DFT results

AcSnRuO6 (space group P-31c) by r²SCAN -> Sn 5p orbital occupancy per atom 0.8, centroid of the occupied Sn 5p PDOS (E_VBM = 0) -4.15 eV, Ru 4d orbital occupancy per atom 5.5, centroid of the occupied Ru 4d PDOS (E_VBM = 0) -3.95 eV, O 2p orbital occupancy per atom 4.8, centroid of the occupied O 2p PDOS (E_VBM = 0) -2.67 eV
orthorhombic Sr₂ScInSe₅ (space group #36) by r2SCAN+rVV10 -> Sc 3d orbital occupancy per atom 1.6, In 5s orbital occupancy per atom 1.0, centroid of the occupied In 5s PDOS (E_VBM = 0) -6.22 eV, In 5p orbital occupancy per atom 1.7, Se 4p orbital occupancy per atom 5.0, centroid of the occupied Se 4p PDOS (E_VBM = 0) -1.87 eV
orthorhombic SrAgAu₁₀ (space group #47) by r²SCAN -> Ag 4d orbital occupancy per atom 9.9, centroid of the occupied Ag 4d PDOS (EF = 0) -3.95 eV, Au 5d orbital occupancy per atom 9.8, centroid of the occupied Au 5d PDOS (EF = 0) -4.42 eV
rhombohedral NaBaIr (space group #166) by r²SCAN -> Ba 5p orbital occupancy per atom 6.0, centroid of the occupied Ba 5p PDOS (EF = 0) -13.85 eV, Ir 5d orbital occupancy per atom 8.2, centroid of the occupied Ir 5d PDOS (EF = 0) -2.71 eV
tetragonal AcOsAl₄Si₂ (space group #123) by r²SCAN -> Al 3p orbital occupancy per atom 1.9, centroid of the occupied Al 3p PDOS (EF = 0) -4.08 eV, Si 3p orbital occupancy per atom 2.9, centroid of the occupied Si 3p PDOS (EF = 0) -3.61 eV
Ba2MnTaO6 (space group C2/c) by r2SCAN+U -> Ba 5p orbital occupancy per atom 5.9, centroid of the occupied Ba 5p PDOS (E_VBM = 0) -11.02 eV, Mn 3d orbital occupancy per atom 4.9, centroid of the occupied Mn 3d PDOS (E_VBM = 0) -3.77 eV, Ta 5d orbital occupancy per atom 2.5, centroid of the occupied Ta 5d PDOS (E_VBM = 0) -4.20 eV
cubic Rh₇Sb (space group #225) by r²SCAN -> Rh 4d orbital occupancy per atom 8.2, centroid of the occupied Rh 4d PDOS (EF = 0) -2.88 eV, Sb 5s orbital occupancy per atom 1.5, centroid of the occupied Sb 5s PDOS (EF = 0) -10.68 eV, Sb 5p orbital occupancy per atom 3.0, centroid of the occupied Sb 5p PDOS (EF = 0) -5.45 eV
tetragonal Ti₈Ni₃Ru (space group #123) by r²SCAN -> Ti 3d orbital occupancy per atom 2.9, centroid of the occupied Ti 3d PDOS (EF = 0) -1.57 eV, Ni 3d orbital occupancy per atom 8.8, centroid of the occupied Ni 3d PDOS (EF = 0) -2.49 eV, Ru 4d orbital occupancy per atom 7.4, centroid of the occupied Ru 4d PDOS (EF = 0) -2.77 eV
orthorhombic TlY₂PuO₈ (space group #65) by r²SCAN -> Pu 6d orbital occupancy per atom 1.6, centroid of the occupied Pu 6d PDOS (E_VBM = 0) -3.37 eV, Pu 5f orbital occupancy per atom 4.7, centroid of the occupied Pu 5f PDOS (E_VBM = 0) -1.79 eV, O 2p orbital occupancy per atom 4.7, centroid of the occupied O 2p PDOS (E_VBM = 0) -1.98 eV
V3PdPt4 (space group Pmmm) by r²SCAN -> V 3d orbital occupancy per atom 3.8, centroid of the occupied V 3d PDOS (EF = 0) -2.09 eV, Pd 4d orbital occupancy per atom 9.2, centroid of the occupied Pd 4d PDOS (EF = 0) -3.54 eV, Pt 5d orbital occupancy per atom 8.9, centroid of the occupied Pt 5d PDOS (EF = 0) -4.09 eV
rhombohedral Tl₂Zn₃RuF₁₂ (space group #166) by r²SCAN -> Tl 6s orbital occupancy per atom 1.9, centroid of the occupied Tl 6s PDOS (E_VBM = 0) -3.62 eV, Tl 6p orbital occupancy per atom 0.3, centroid of the occupied Tl 6p PDOS (E_VBM = 0) -4.00 eV, Zn 3d orbital occupancy per atom 9.9, centroid of the occupied Zn 3d PDOS (E_VBM = 0) -4.25 eV
orthorhombic PbDyCuSe₃ (space group #62) by r²SCAN -> Se 4p orbital occupancy per atom 4.7, centroid of the occupied Se 4p PDOS (E_VBM = 0) -2.76 eV
FePO4·2H2O (space group P21/c) by r2SCAN+U -> O 2p orbital occupancy per atom 5.1, centroid of the occupied O 2p PDOS (E_VBM = 0) -2.99 eV
orthorhombic Ho₂PdGe₆ (space group #38) by r²SCAN -> Ge 4p orbital occupancy per atom 2.7, centroid of the occupied Ge 4p PDOS (EF = 0) -3.45 eV
CaCuIn5 (space group P4/mmm) by r²SCAN -> Cu 3d orbital occupancy per atom 9.7, centroid of the occupied Cu 3d PDOS (EF = 0) -3.53 eV, In 5s orbital occupancy per atom 1.3, centroid of the occupied In 5s PDOS (EF = 0) -5.36 eV, In 5p orbital occupancy per atom 2.1, centroid of the occupied In 5p PDOS (EF = 0) -3.14 eV
orthorhombic La₃Ru₂Cu₂Ge₄ (space group #71) by r²SCAN -> Cu 3d orbital occupancy per atom 9.7, centroid of the occupied Cu 3d PDOS (EF = 0) -3.32 eV, Ge 4s orbital occupancy per atom 1.3, centroid of the occupied Ge 4s PDOS (EF = 0) -8.88 eV, Ge 4p orbital occupancy per atom 3.0, centroid of the occupied Ge 4p PDOS (EF = 0) -2.82 eV
Na3Ba2USe6 (space group C2/m) by r2SCAN+rVV10 -> Ba 5p orbital occupancy per atom 6.0, centroid of the occupied Ba 5p PDOS (E_VBM = 0) -12.00 eV, U 6d orbital occupancy per atom 2.6, U 5f orbital occupancy per atom 2.8, centroid of the occupied U 5f PDOS (E_VBM = 0) -0.51 eV, Se 4p orbital occupancy per atom 4.9
hexagonal RhZnIn₂ (space group #194) by r²SCAN -> In 5p orbital occupancy per atom 2.3, centroid of the occupied In 5p PDOS (EF = 0) -3.91 eV
C13H14O3S (space group P-1) by r2SCAN+rVV10 -> C 2p orbital occupancy per atom 2.7, centroid of the occupied C 2p PDOS (E_VBM = 0) -5.14 eV, H 1s orbital occupancy per atom 0.6, centroid of the occupied H 1s PDOS (E_VBM = 0) -5.67 eV, O 2p orbital occupancy per atom 4.4, centroid of the occupied O 2p PDOS (E_VBM = 0) -5.13 eV
triclinic RbAg₂(CO₃)₂ (space group #2) by r²SCAN -> O 2p orbital occupancy per atom 4.8, centroid of the occupied O 2p PDOS (EF = 0) -4.18 eV
monoclinic Fe₃O₂F₄ (space group #5) by r2SCAN+U -> Fe 3d orbital occupancy per atom 5.8, centroid of the occupied Fe 3d PDOS (E_VBM = 0) -5.82 eV, O 2p orbital occupancy per atom 5.2, centroid of the occupied O 2p PDOS (E_VBM = 0) -3.62 eV, F 2p orbital occupancy per atom 5.7, centroid of the occupied F 2p PDOS (E_VBM = 0) -5.79 eV
orthorhombic LaCuAuGa₂ (space group #44) by r²SCAN -> Au 5d orbital occupancy per atom 9.6, centroid of the occupied Au 5d PDOS (EF = 0) -4.92 eV, Ga 4s orbital occupancy per atom 1.2, centroid of the occupied Ga 4s PDOS (EF = 0) -6.38 eV, Ga 4p orbital occupancy per atom 2.3, centroid of the occupied Ga 4p PDOS (EF = 0) -2.85 eV
tetragonal K₂CdGeTe₄ (space group #121) by r2SCAN+rVV10 -> Ge 4p orbital occupancy per atom 2.5, Te 5s orbital occupancy per atom 1.8, centroid of the occupied Te 5s PDOS (E_VBM = 0) -10.22 eV, Te 5p orbital occupancy per atom 4.7, centroid of the occupied Te 5p PDOS (E_VBM = 0) -1.58 eV
tetragonal RhPd₄In₅ (space group #123) by r²SCAN -> In 5p orbital occupancy per atom 2.1, centroid of the occupied In 5p PDOS (EF = 0) -3.99 eV
hexagonal Np₂Sb (space group #194) by r²SCAN -> Np 6d orbital occupancy per atom 2.6, Np 5f orbital occupancy per atom 4.4, centroid of the occupied Np 5f PDOS (EF = 0) -0.92 eV, Sb 5s orbital occupancy per atom 1.4, centroid of the occupied Sb 5s PDOS (EF = 0) -9.01 eV, Sb 5p orbital occupancy per atom 3.0
hexagonal Fe₃GaGe₂ (space group #191) by r²SCAN -> Fe 3d orbital occupancy per atom 6.8, centroid of the occupied Fe 3d PDOS (EF = 0) -2.73 eV, Ga 4s orbital occupancy per atom 1.4, centroid of the occupied Ga 4s PDOS (EF = 0) -6.67 eV, Ga 4p orbital occupancy per atom 2.1, centroid of the occupied Ga 4p PDOS (EF = 0) -3.30 eV
Ti2PdPtZn4 (space group P-4m2) by r²SCAN -> Zn 3d orbital occupancy per atom 10, centroid of the occupied Zn 3d PDOS (EF = 0) -7.50 eV
triclinic (NH₄)₄(HTeOF₃)(HTeSO₅F₃)(SO₄) (space group #1) by r2SCAN+rVV10 -> F 2p orbital occupancy per atom 5.6, centroid of the occupied F 2p PDOS (E_VBM = 0) -3.34 eV
rhombohedral Y₈C₃NS₄ (space group #166) by r²SCAN -> S 3p orbital occupancy per atom 4.7, centroid of the occupied S 3p PDOS (EF = 0) -4.57 eV
tetragonal KNa₂NiO₂ (space group #139) by r²SCAN -> K 3p orbital occupancy per atom 6.0, centroid of the occupied K 3p PDOS (E_VBM = 0) -15.35 eV, Ni 3d orbital occupancy per atom 8.5, centroid of the occupied Ni 3d PDOS (E_VBM = 0) -2.04 eV, O 2p orbital occupancy per atom 5.2, centroid of the occupied O 2p PDOS (E_VBM = 0) -3.68 eV
TlSr2AtO6 (space group R3) by r²SCAN -> Tl 6s orbital occupancy per atom 0.8, centroid of the occupied Tl 6s PDOS (E_VBM = 0) -6.16 eV, Tl 6p orbital occupancy per atom 0.7, centroid of the occupied Tl 6p PDOS (E_VBM = 0) -3.79 eV, At 6p orbital occupancy per atom 2.0, centroid of the occupied At 6p PDOS (E_VBM = 0) -5.90 eV
orthorhombic CuInHfSe₃ (space group #63) by r²SCAN -> Cu 3d orbital occupancy per atom 9.7, centroid of the occupied Cu 3d PDOS (E_VBM = 0) -2.53 eV, In 5s orbital occupancy per atom 1.9, centroid of the occupied In 5s PDOS (E_VBM = 0) -3.48 eV, In 5p orbital occupancy per atom 1.0, Hf 5d orbital occupancy per atom 2.8